Computed values

rhombohedral BaPb<sub>3</sub> [R-3m] was studied in r2SCAN, where its absorptive part of the interband relative permittivity at 3 eV equals 10 and its absorptive part of the interband relative permittivity at 5 eV equals 4.7. Within r2SCAN, monoclinic Eu<sub>2</sub>TiF<sub>8</sub> [C2/m] is found to have a μ_Eu of 6.43 μB and a μ_Ti of 0.55 μB. Within r2SCAN, orthorhombic MgMnAlS<sub>4</sub> [Imma] is found to have a d ln μ/d ln V of the magnetic moment μ of 0.39 and an inverse volume compressibility of 80.5 GPa. orthorhombic Mg<sub>14</sub>NiAlO<sub>16</sub> [Pmmm] was studied in r²SCAN+U, where its elastic tensor component C<sub>44</sub> equals 136 GPa, its elastic tensor component C<sub>55</sub> equals 138 GPa and its elastic tensor component C<sub>66</sub> equals 155 GPa.